amorphous InGaZnO4 cooled from the melt at 270 K/ps, Ga atom (bonded to 5 O; 3.33 Å from the defect) at an O vacancy holding one H (charge -1; as H on metal; the missing O was bonded to 2 In and 2 Ga; nearest metals Ga at 2.1 Å, In at 2.4 Å, Ga at 2.4 Å, In at 2.8 Å and In at 3.2 Å); r²SCAN (remark: not checked against measurements; a learned potential made the glass; it may ionize in a larger cell; metals trap two of the electrons, and in HSE06 such forms are almost never as stable as charge +1; includes a lasting rearrangement of the glass; without the cell's charged background, about 0.2 eV higher per unit of positive charge; with the core hole its sign may differ); ΔEB(Ga 1s, initial state) with respect to the pristine-film Ga average -0.20 eV; defect-induced initial-state shift in the Ga 1s binding energy of the same atom -0.35 eV
a-Ga2O3, Ga atom (bonded to 5 O; 2.46 Å from the defect) at an O vacancy (charge +2; the missing O was bonded to 3 Ga; nearest metals Ga at 2.4 Å, Ga at 2.5 Å, Ga at 2.6 Å, Ga at 3.5 Å and Ga at 3.5 Å); r²SCAN (remark: not checked against measurements; a learned potential made the glass; includes a lasting rearrangement of the glass; without the cell's charged background, about 0.2 eV higher per unit of positive charge; with the core hole its sign may differ); ΔEB(Ga 1s, initial state) with respect to the pristine-film Ga average 0.19 eV; defect-induced initial-state shift in the Ga 1s binding energy of the same atom -0.01 eV
amorphous In-Ga-Zn oxide (In:Ga:Zn = 1:2:1), Ga atom (bonded to 5 O; 3.86 Å from the defect) at an O vacancy holding two H (charge +2; as one H on metal and a hydroxyl; the missing O was bonded to 2 In, 1 Ga and 1 Zn; nearest metals Zn at 2.0 Å, Ga at 2.1 Å, In at 2.5 Å, In at 2.9 Å and Ga at 3.2 Å); r²SCAN (remark: not checked against measurements; a learned potential made the glass; without the cell's charged background, about 0.2 eV higher per unit of positive charge; with the core hole its sign may differ); ΔEB(Ga 1s, initial state) with respect to the pristine-film Ga average 0.16 eV; defect-induced initial-state shift in the Ga 1s binding energy of the same atom -0.10 eV